Simulation summary

- Ge (germanium), interstitial chromium atom (Crᵢ), at the measured lattice, charge +1, spin 5/2, about Td symmetry, nucleus: Ge with 4 Ge at 2.45 Å, 6.19 Å from the atom with the most spin, mean of 12 alike: DD-PBE0 on HSE06 geometries (remark: the isotropic part lacks core polarization) ⁷³Ge isotropic HF parameter a -0.64 MHz, uniaxial part (A∥ − A_iso)/2 of the Ge-73 hyperfine tensor -0.03 MHz
- tetragonal germanium dioxide, substitutional molybdenum on the germanium site (Mo_Ge), charge 0, spin 1, about D2h symmetry, nucleus: Ge with 6 O at 1.86 to 1.92 Å, 2.92 Å from the atom with the most spin, mean of 2 alike: PBEsol on HSE06 geometries (remark: the isotropic part lacks core polarization) ⁷³Ge isotropic HF parameter a -28.3 MHz, uniaxial part (A∥ − A_iso)/2 of the Ge-73 hyperfine tensor -0.27 MHz